Q: What does HSE03 give for the (10-10) surface of ZrPd2Sb in P63/mmc (11.5 Å film)?
A: The work function φ is 3.80 eV.

Task: estimate the DFT (LDA) result for the (110) face of TaMn in Pm-3m (slab thickness = 12.8 Å).
Answer: work function φ 4.90 eV

Q: What does DFT-r2SCAN give for a (10-10) film of TiV2 (about 13 Å thick, with Zn for the outermost V)?
A: The work function φ is 4.03 eV.

Task: estimate the r2SCAN+SOC result for the (001) surface of Zr3Se4 in C2/m (11.8 Å film).
Answer: work function φ 4.70 eV

As measured, Te (hexagonal, P3121) has a work function of 4.95 eV.
Q: What does BLYP give for the (0001) face of trigonal Te in P3₁21 (slab thickness = 15.9 Å)?
A: The work function φ is 4.17 eV.

Q: What does DFT-HSE06 give for the (110) face of V₃W₅ in P4/mmm (slab thickness = 6.5 Å)?
A: The work function φ is 5.00 eV.

Task: estimate the r2SCAN+SOC result for the (11-20) surface of Zr2InN in R-3m (4.9 Å film).
Answer: work function φ 3.50 eV

Task: estimate the r2SCAN+SOC result for the (100) face of Nb₅Pd₂ in I4/mmm (slab thickness = 8.2 Å).
Answer: work function φ 3.82 eV

Task: estimate the DFT (LDA) result for the (100) face of MnPd₄Cu₄ in I4/mmm (slab thickness = 7.9 Å).
Answer: work function φ 4.87 eV

Q: What does DFT-PBEsol give for the (100) surface of Sc2Mn2Ga2C in C2/m (4.3 Å film)?
A: The work function φ is 3.90 eV.

Task: estimate the DFT-PBEsol result for the (11-20) face of LiZrSe₂ in P-3m1 (slab thickness = 11.0 Å).
Answer: work function φ 4.22 eV

Q: What does HSE12 give for the (101) face of Nb₄AlB in P4/mcc (slab thickness = 3.9 Å)?
A: The work function φ is 3.87 eV.